{"formula": "SbSF", "sg": "Pnma", "xc": "r²SCAN+rVV10", "hole effective mass along the c axis [m0]": 0.80, "effective mass of holes in the b direction [m0]": 2.4, "hole effective mass along the a axis [m0]": 2.4}
{"formula": "Br3Cl", "sg": "P-1", "xc": "r²SCAN+rVV10", "hole effective mass at 9° from [1−10] [m0]": 1.1, "hole effective mass at 8° from [110] [m0]": 3.1, "effective mass of holes at 2° to the ab-plane normal [m0]": 13}